Relaxed structures from a DFT study of interstitial O at the perfect basal screw dislocation in AlN (P63mc)

They can include metastable forms and reference structures, such as a clean host or a free molecule. Learned potentials proposed many of the starting structures, and made any amorphous part.

The defect in the perfect supercell (Al288N288O, charge +3, net moment 1 μB), relaxed in r2SCAN:
577
Lattice="16.144 -14.9349 0 16.144 14.9349 0 0 0 12.4276" pbc="T T T"
N 14.357 -10.562 0
Al 12.56 -9.969 -0.001
N 17.939 -8.067 -0.001
Al 14.354 -7.477 -0.001
N 17.939 6.872 -0.001
N 15.258 -13.085 1.551
Al 17.065 -12.473 1.551
N 11.664 -10.561 1.551
N 17.045 -10.573 1.551
Al 15.255 -9.965 1.551
Al 20.642 -9.946 1.551
N 9.871 -8.071 1.552
N 15.252 -8.069 1.552
N 20.632 -8.054 1.551
Al 11.664 -7.481 1.552
Al 17.044 -7.474 1.551
Al 22.425 -7.473 1.551
N 6.284 -5.582 1.552
N 11.664 -5.581 1.552
N 17.042 -5.576 1.551
N 22.421 -5.575 1.551
Al 9.872 -4.995 1.552
Al 15.249 -4.988 1.551
Al 20.626 -4.989 1.551
Al 26 -4.999 1.551
N 4.491 -3.091 1.552
N 9.871 -3.093 1.552
N 15.249 -3.088 1.552
N 20.626 -3.088 1.551
N 25.994 -3.097 1.551
Al 6.291 -2.507 1.552
Al 11.665 -2.505 1.552
Al 17.042 -2.5 1.552
Al 22.418 -2.503 1.551
Al 27.784 -2.519 1.551
N 6.304 -0.604 1.552
N 11.667 -0.603 1.552
N 17.043 -0.599 1.551
N 22.419 -0.6 1.551
N 27.784 -0.61 1.551
O 1.475 -0.201 1.552
Al 4.527 -0.007 1.552
Al 9.876 -0.017 1.552
Al 15.251 -0.013 1.552
Al 20.626 -0.012 1.551
Al 25.99 -0.017 1.551
Al 31.105 0.006 1.551
N 4.493 1.895 1.552
N 9.869 1.885 1.552
N 15.25 1.889 1.552
N 20.63 1.89 1.551
N 26.009 1.884 1.551
Al 6.295 2.48 1.552
Al 11.663 2.47 1.552
Al 17.043 2.476 1.552
Al 22.424 2.474 1.551
Al 27.8 2.476 1.551
N 6.284 4.38 1.551
N 11.658 4.37 1.551
N 17.043 4.38 1.551
N 22.427 4.375 1.551
Al 9.866 4.96 1.551
Al 15.249 4.961 1.551
Al 20.633 4.96 1.551
Al 26.013 4.963 1.551
N 9.86 6.861 1.551
N 15.245 6.87 1.552
N 20.635 6.86 1.552
Al 11.653 7.44 1.552
Al 22.429 7.449 1.552
Al 17.04 7.452 1.552
N 11.65 9.342 1.551
N 17.031 9.383 1.551
Al 15.181 9.852 1.551
Al 20.637 9.937 1.552
N 15.142 11.725 1.551
Al 16.969 12.074 1.552
N 16.519 13.903 1.552
N 17.977 -12.985 3.144
Al 14.351 -12.453 3.114
N 14.357 -10.562 3.102
N 19.747 -10.531 3.105
Al 12.56 -9.969 3.104
Al 17.943 -9.965 3.105
N 12.561 -8.071 3.104
N 17.939 -8.067 3.104
N 23.317 -8.067 3.106
Al 8.975 -7.484 3.105
Al 14.354 -7.477 3.104
Al 19.732 -7.474 3.106
N 8.975 -5.582 3.105
N 14.353 -5.578 3.104
N 19.731 -5.575 3.105
N 25.108 -5.583 3.106
Al 7.182 -4.997 3.105
Al 12.56 -4.992 3.105
Al 17.938 -4.987 3.105
Al 23.315 -4.991 3.106
N 7.182 -3.095 3.105
N 12.56 -3.091 3.105
N 17.938 -3.087 3.105
N 23.312 -3.09 3.106
N 28.668 -3.11 3.112
Al 3.602 -2.511 3.107
Al 8.978 -2.507 3.106
Al 14.354 -2.502 3.105
Al 19.73 -2.501 3.105
Al 25.104 -2.507 3.107
N 3.67 -0.604 3.139
N 8.983 -0.605 3.106
N 14.355 -0.601 3.105
N 19.732 -0.599 3.104
N 25.105 -0.604 3.108
N 30.415 -0.629 3.144
Al 7.196 -0.016 3.108
Al 12.563 -0.016 3.105
Al 17.939 -0.012 3.104
Al 23.312 -0.015 3.106
Al 28.635 -0.019 3.13
N 7.182 1.886 3.107
N 12.56 1.886 3.105
N 17.94 1.89 3.104
N 23.32 1.887 3.105
N 28.701 1.881 3.104
Al 3.631 2.522 3.113
Al 8.977 2.474 3.106
Al 14.353 2.473 3.105
Al 19.733 2.476 3.105
Al 25.112 2.474 3.105
N 8.971 4.374 3.106
N 14.351 4.376 3.104
N 19.734 4.379 3.105
N 25.118 4.375 3.105
Al 7.179 4.968 3.106
Al 12.553 4.953 3.106
Al 17.94 4.964 3.104
Al 23.323 4.962 3.105
N 12.546 6.852 3.107
N 17.939 6.872 3.103
N 23.324 6.864 3.105
Al 14.339 7.425 3.117
Al 19.741 7.441 3.106
Al 8.966 7.451 3.106
N 14.327 9.318 3.127
N 19.744 9.343 3.106
Al 12.536 9.923 3.111
Al 17.955 9.899 3.13
N 17.95 11.812 3.111
Al 14.311 12.391 3.112
Al 1.98 0.108 3.286
N 0.911 -0.597 4.63
Al 17.041 12.421 4.648
N 15.256 -13.05 4.655
Al 17.04 -12.424 4.681
N 11.665 -10.56 4.658
N 17.041 -10.539 4.665
Al 15.247 -9.96 4.66
Al 20.637 -9.954 4.665
N 9.871 -8.071 4.658
N 15.248 -8.064 4.658
N 20.63 -8.059 4.662
Al 11.665 -7.482 4.658
Al 17.043 -7.476 4.657
Al 22.423 -7.476 4.659
N 6.285 -5.584 4.659
N 11.665 -5.581 4.658
N 17.042 -5.577 4.658
N 22.42 -5.576 4.659
Al 9.872 -4.996 4.659
Al 15.249 -4.99 4.658
Al 20.626 -4.988 4.658
Al 26 -4.998 4.661
N 4.492 -3.097 4.66
N 9.872 -3.094 4.659
N 15.249 -3.089 4.658
N 20.626 -3.087 4.659
N 25.996 -3.097 4.662
Al 6.292 -2.511 4.661
Al 11.665 -2.505 4.659
Al 17.042 -2.5 4.658
Al 22.418 -2.502 4.659
Al 27.785 -2.515 4.667
N 6.316 -0.609 4.67
N 11.668 -0.603 4.659
N 17.043 -0.599 4.658
N 22.419 -0.6 4.66
N 27.776 -0.612 4.678
Al 4.548 -0.01 4.691
Al 9.877 -0.017 4.66
Al 15.251 -0.014 4.658
Al 20.626 -0.013 4.658
Al 25.99 -0.016 4.667
Al 31.384 -0.014 4.652
N 4.502 1.891 4.665
N 9.87 1.885 4.66
N 15.25 1.889 4.658
N 20.63 1.889 4.658
N 26.01 1.886 4.659
Al 6.296 2.482 4.664
Al 11.664 2.471 4.66
Al 17.044 2.474 4.658
Al 22.423 2.474 4.659
Al 27.802 2.476 4.662
N 6.283 4.381 4.66
N 11.659 4.372 4.66
N 17.045 4.377 4.658
N 22.427 4.376 4.658
Al 9.867 4.961 4.66
Al 15.249 4.954 4.661
Al 20.632 4.961 4.66
Al 26.014 4.963 4.658
N 9.861 6.862 4.66
N 15.248 6.853 4.664
N 20.634 6.862 4.661
Al 11.654 7.444 4.662
Al 17.039 7.439 4.665
Al 22.428 7.449 4.659
N 11.648 9.345 4.665
N 17.037 9.342 4.666
Al 15.242 9.927 4.661
Al 20.638 9.935 4.662
N 15.247 11.837 4.651
N 17.943 -13.051 6.214
Al 14.352 -12.46 6.213
N 14.354 -10.561 6.211
N 19.733 -10.554 6.211
Al 12.56 -9.97 6.212
Al 17.942 -9.956 6.216
N 12.561 -8.071 6.212
N 17.94 -8.06 6.213
N 23.318 -8.068 6.213
Al 8.975 -7.485 6.212
Al 14.353 -7.477 6.212
Al 19.732 -7.472 6.214
N 8.975 -5.583 6.212
N 14.353 -5.578 6.212
N 19.731 -5.573 6.212
N 25.107 -5.582 6.214
Al 7.182 -4.998 6.214
Al 12.561 -4.992 6.212
Al 17.937 -4.988 6.211
Al 23.314 -4.992 6.213
N 7.183 -3.096 6.215
N 12.561 -3.091 6.212
N 17.937 -3.087 6.212
N 23.313 -3.09 6.214
N 28.699 -3.097 6.211
Al 3.594 -2.509 6.211
Al 8.978 -2.508 6.213
Al 14.354 -2.503 6.211
Al 19.729 -2.5 6.211
Al 25.104 -2.506 6.215
N 3.594 -0.601 6.212
N 8.985 -0.606 6.216
N 14.356 -0.601 6.211
N 19.731 -0.599 6.211
N 25.103 -0.604 6.218
N 30.5 -0.607 6.208
Al 1.799 -0.015 6.229
Al 7.2 -0.015 6.221
Al 12.564 -0.017 6.212
Al 17.938 -0.013 6.211
Al 23.312 -0.014 6.214
Al 28.698 -0.02 6.214
N 7.185 1.886 6.216
N 12.561 1.885 6.212
N 17.94 1.889 6.212
N 23.32 1.888 6.212
N 28.705 1.882 6.21
Al 3.596 2.482 6.215
Al 8.978 2.474 6.214
Al 14.354 2.471 6.213
Al 19.733 2.474 6.212
Al 25.113 2.474 6.213
N 8.971 4.375 6.213
N 14.351 4.372 6.213
N 19.735 4.376 6.212
N 25.118 4.375 6.212
Al 7.179 4.967 6.214
Al 12.558 4.959 6.213
Al 17.941 4.96 6.213
Al 23.323 4.962 6.212
N 12.556 6.86 6.213
N 17.942 6.861 6.214
N 23.325 6.864 6.212
Al 14.349 7.446 6.214
Al 19.735 7.449 6.213
Al 8.966 7.452 6.213
N 14.347 9.349 6.214
N 19.733 9.353 6.212
Al 12.552 9.934 6.213
Al 17.939 9.938 6.214
N 17.938 11.846 6.206
Al 14.348 12.424 6.211
N 15.252 -13.051 7.765
Al 17.044 -12.454 7.765
N 11.665 -10.562 7.765
N 17.045 -10.557 7.765
Al 15.25 -9.967 7.765
Al 20.631 -9.965 7.765
N 9.872 -8.072 7.765
N 15.25 -8.068 7.765
N 20.628 -8.066 7.765
Al 11.665 -7.482 7.765
Al 17.041 -7.472 7.765
Al 22.421 -7.478 7.765
N 6.281 -5.583 7.765
N 11.665 -5.581 7.765
N 17.041 -5.574 7.765
N 22.418 -5.578 7.765
Al 9.872 -4.996 7.765
Al 15.248 -4.988 7.765
Al 20.626 -4.987 7.765
Al 26.006 -4.996 7.765
N 4.488 -3.093 7.765
N 9.873 -3.095 7.766
N 15.249 -3.088 7.765
N 20.625 -3.087 7.765
N 26.007 -3.093 7.765
Al 6.285 -2.508 7.765
Al 11.667 -2.506 7.765
Al 17.042 -2.501 7.765
Al 22.416 -2.502 7.765
Al 27.801 -2.509 7.765
N 0.895 -0.61 7.765
N 6.287 -0.604 7.765
N 11.671 -0.604 7.765
N 17.043 -0.6 7.765
N 22.416 -0.6 7.765
N 27.804 -0.607 7.765
Al 4.496 -0.013 7.765
Al 9.882 -0.017 7.765
Al 15.251 -0.015 7.765
Al 20.625 -0.013 7.765
Al 26.008 -0.018 7.765
Al 31.388 -0.016 7.765
N 4.491 1.887 7.765
N 9.874 1.885 7.766
N 15.25 1.886 7.765
N 20.63 1.889 7.765
N 26.013 1.885 7.765
Al 6.286 2.477 7.765
Al 11.666 2.472 7.765
Al 17.043 2.473 7.765
Al 22.423 2.475 7.765
Al 27.806 2.472 7.765
N 6.28 4.378 7.765
N 11.661 4.374 7.765
N 17.043 4.374 7.765
N 22.426 4.376 7.765
Al 9.869 4.962 7.765
Al 15.249 4.96 7.765
Al 20.632 4.962 7.765
Al 26.015 4.962 7.765
N 9.865 6.864 7.765
N 15.249 6.862 7.765
N 20.633 6.864 7.765
Al 11.658 7.448 7.765
Al 17.043 7.449 7.765
Al 22.427 7.449 7.765
N 11.656 9.351 7.765
N 17.041 9.354 7.765
Al 15.245 9.935 7.765
Al 20.633 9.938 7.765
N 15.246 11.839 7.765
Al 17.04 12.42 7.765
N 17.943 -13.051 9.316
Al 14.352 -12.46 9.318
N 14.354 -10.561 9.319
N 19.733 -10.554 9.319
Al 12.56 -9.97 9.318
Al 17.942 -9.956 9.315
N 12.561 -8.071 9.319
N 17.94 -8.06 9.317
N 23.318 -8.068 9.318
Al 8.975 -7.485 9.319
Al 14.353 -7.477 9.318
Al 19.732 -7.472 9.317
N 8.975 -5.583 9.318
N 14.353 -5.578 9.319
N 19.731 -5.573 9.318
N 25.107 -5.582 9.316
Al 7.182 -4.998 9.317
Al 12.561 -4.992 9.319
Al 17.937 -4.987 9.319
Al 23.314 -4.992 9.317
N 7.183 -3.096 9.316
N 12.561 -3.091 9.319
N 17.937 -3.087 9.319
N 23.313 -3.09 9.317
N 28.699 -3.097 9.319
Al 3.594 -2.509 9.319
Al 8.978 -2.508 9.318
Al 14.354 -2.503 9.319
Al 19.729 -2.5 9.319
Al 25.104 -2.506 9.315
N 3.594 -0.602 9.319
N 8.985 -0.606 9.315
N 14.356 -0.601 9.319
N 19.731 -0.599 9.319
N 25.103 -0.604 9.312
N 30.5 -0.607 9.322
Al 1.799 -0.015 9.302
Al 7.2 -0.015 9.31
Al 12.564 -0.017 9.319
Al 17.938 -0.013 9.319
Al 23.312 -0.014 9.316
Al 28.698 -0.02 9.316
N 7.185 1.886 9.315
N 12.561 1.885 9.319
N 17.94 1.889 9.319
N 23.32 1.888 9.318
N 28.705 1.882 9.32
Al 3.596 2.482 9.316
Al 8.978 2.474 9.317
Al 14.354 2.471 9.318
Al 19.733 2.474 9.319
Al 25.113 2.474 9.317
N 8.971 4.375 9.317
N 14.351 4.372 9.317
N 19.735 4.376 9.318
N 25.118 4.375 9.318
Al 7.179 4.967 9.317
Al 12.558 4.959 9.318
Al 17.941 4.96 9.317
Al 23.323 4.962 9.318
N 12.556 6.861 9.318
N 17.942 6.861 9.317
N 23.325 6.864 9.318
Al 14.349 7.446 9.316
Al 19.735 7.449 9.318
Al 8.966 7.452 9.317
N 14.347 9.349 9.316
N 19.733 9.353 9.319
Al 12.552 9.934 9.318
Al 17.939 9.938 9.316
N 17.938 11.846 9.325
Al 14.348 12.424 9.319
Al 4.548 -0.01 10.84
N 15.256 -13.05 10.875
Al 17.04 -12.424 10.85
N 11.665 -10.56 10.873
N 17.041 -10.539 10.866
Al 15.247 -9.96 10.87
Al 20.637 -9.954 10.866
N 9.871 -8.071 10.872
N 15.248 -8.064 10.873
N 20.63 -8.059 10.869
Al 11.665 -7.482 10.872
Al 17.043 -7.476 10.873
Al 22.423 -7.476 10.871
N 6.285 -5.584 10.871
N 11.665 -5.581 10.872
N 17.042 -5.577 10.873
N 22.42 -5.576 10.871
Al 9.872 -4.996 10.872
Al 15.249 -4.99 10.873
Al 20.626 -4.988 10.872
Al 26 -4.998 10.869
N 4.492 -3.097 10.87
N 9.872 -3.094 10.872
N 15.249 -3.089 10.873
N 20.626 -3.087 10.872
N 25.996 -3.097 10.868
Al 6.292 -2.511 10.87
Al 11.665 -2.505 10.872
Al 17.042 -2.5 10.873
Al 22.418 -2.502 10.871
Al 27.785 -2.515 10.864
N 0.911 -0.597 10.9
N 6.316 -0.609 10.861
N 11.668 -0.603 10.872
N 17.043 -0.599 10.873
N 22.419 -0.6 10.87
N 27.776 -0.612 10.852
Al 9.877 -0.017 10.871
Al 15.251 -0.013 10.873
Al 20.626 -0.013 10.872
Al 25.99 -0.016 10.863
Al 31.384 -0.014 10.878
N 4.502 1.891 10.865
N 9.87 1.885 10.871
N 15.25 1.889 10.873
N 20.63 1.889 10.872
N 26.01 1.886 10.872
Al 6.296 2.482 10.867
Al 11.664 2.471 10.871
Al 17.044 2.474 10.873
Al 22.423 2.474 10.872
Al 27.802 2.476 10.869
N 6.283 4.381 10.87
N 11.659 4.372 10.87
N 17.045 4.377 10.873
N 22.427 4.376 10.872
Al 9.867 4.961 10.871
Al 15.249 4.954 10.869
Al 20.632 4.961 10.87
Al 26.014 4.963 10.872
N 9.861 6.862 10.871
N 15.248 6.853 10.867
N 20.634 6.862 10.87
Al 11.654 7.444 10.869
Al 17.039 7.439 10.866
Al 22.428 7.449 10.871
N 11.648 9.345 10.865
N 17.037 9.342 10.864
Al 15.242 9.927 10.87
Al 20.638 9.935 10.868
N 15.247 11.837 10.879
Al 17.041 12.421 10.883
Al 1.98 0.109 12.244
N 17.977 -12.985 12.387
Al 14.351 -12.453 12.417
N 19.747 -10.531 12.425
Al 17.943 -9.965 12.426
N 12.561 -8.071 12.426
N 23.317 -8.067 12.425
Al 8.975 -7.484 12.426
Al 19.732 -7.474 12.424
N 8.975 -5.582 12.426
N 14.353 -5.578 12.426
N 19.731 -5.575 12.425
N 25.108 -5.583 12.424
Al 7.182 -4.997 12.425
Al 12.56 -4.992 12.426
Al 17.938 -4.987 12.425
Al 23.315 -4.991 12.425
N 7.182 -3.095 12.425
N 12.56 -3.091 12.426
N 17.938 -3.087 12.426
N 23.312 -3.09 12.425
N 28.668 -3.11 12.418
Al 3.602 -2.511 12.424
Al 8.978 -2.507 12.425
Al 14.354 -2.502 12.426
Al 19.73 -2.501 12.426
Al 25.103 -2.507 12.423
N 3.67 -0.604 12.392
N 8.983 -0.605 12.425
N 14.355 -0.6 12.426
N 19.732 -0.599 12.425
N 25.105 -0.604 12.422
N 30.415 -0.629 12.387
Al 7.196 -0.016 12.423
Al 12.563 -0.016 12.426
Al 17.939 -0.012 12.426
Al 23.312 -0.015 12.424
Al 28.635 -0.019 12.401
N 7.182 1.886 12.424
N 12.56 1.886 12.425
N 17.94 1.89 12.426
N 23.32 1.887 12.425
N 28.701 1.881 12.426
Al 3.631 2.522 12.418
Al 8.977 2.474 12.425
Al 14.353 2.473 12.426
Al 19.733 2.476 12.425
Al 25.112 2.474 12.425
N 8.971 4.374 12.425
N 14.351 4.376 12.426
N 19.734 4.379 12.425
N 25.118 4.375 12.425
Al 7.179 4.968 12.425
Al 12.553 4.953 12.425
Al 17.94 4.964 12.426
Al 23.323 4.962 12.425
N 12.546 6.852 12.424
N 23.324 6.864 12.426
Al 14.339 7.425 12.414
Al 19.742 7.441 12.425
Al 8.967 7.451 12.425
N 14.327 9.318 12.404
N 19.744 9.343 12.425
Al 12.536 9.923 12.419
Al 17.955 9.899 12.4
N 17.949 11.812 12.42
Al 14.311 12.391 12.419
